First-principles data

Cu2LaO2S2Y (P4mm), CB electrons
functional: r2SCAN+SOC
highest power factor normalised by the relaxation time at 300 K with a Seebeck coefficient of magnitude no less than 100 microvolts per K: 3.8 ×10¹⁰ W/(m K² s)

MnN3Sr3 (Cmcm), at 300 kelvin
functional: r²SCAN
median phonon mean free path for heat conduction: 36 nm
median speed of heat-carrying phonons: 2.5 km/s
median phonon scattering time for heat-carrying modes: 11 ps

D022 Ni3V
functional: r²SCAN
plasma frequency along the a axis: 3.9 eV
plasma frequency ω_p along c: 3.9 eV

Ba2(BO3)I (P-3m1)
functional: r²SCAN
slope of the CB edge energy vs. temperature at T = 300 K in a fixed cell: -0.47 meV/K
ZPR_c at fixed lattice constants: -124 meV
electron–phonon renormalisation of the conduction band minimum at 300 K with fixed lattice parameters: -226 meV